Simulation summary

When A15 Ta is calculated with vdW-DF-cx, the DOS near E$_F$ (about ±0.4 eV) is 1.098 states/eV per atom.